crystal; system; functional; remark; formation energy relative to Ru(s), CH4(g) and H2(g) [eV]; adsorption energy penalty vs. the clean surface (positive = weaker binding) [eV]
Ru(cyclo[CCHCHCHCHCH])(chd) adsorbed on Ru(0001) precovered with 2.5 CN per nm²; 1.59 nm² cell, chd: 1,3-cyclohexadiene; rev-vdW-DF2; this method missed its lab check on clean surfaces; 9.43; -0.72